DFT results

We ran r²SCAN on W on Al's site in InAlP2 (P-4m2) and found that its shortest W–P bond length, q = +1 is 2.37 Å, its W displacement from the ideal lattice site, charge state +1 is 0.01 Å, its shortest W–P bond length, q = -1 is 2.34 Å and its W displacement from the ideal lattice site, charge state -1 is 0.00 Å.